Computed values

According to hybrid DFT (HSE06), an interfacial As dangling bond backed by three Ga, with H added, in HfO₂/GaAs(110) (interface 2: lower (110) face of GaAs abutting HfO₂, 1.1 Å into GaAs) (remark: one site in one model; the passivant doesn't stay bonded at the defect; the defect moves or rebonds away from this site; its depth differs with its charge; this method missed its lab check) has an isotropic As-75 hyperfine coupling constant of the atom with the largest spin density, charge state -1 of 190.1 MHz.